Simulation summary

Task: estimate the TM result for a neutral Ge vacancy (site 5 of 5) in Ge4Si3 in I-4m2 (70-atom cell, Si-rich) (remark: doubtful: it includes the strain energy of another functional's geometry).
Answer: defect formation energy 2.63 eV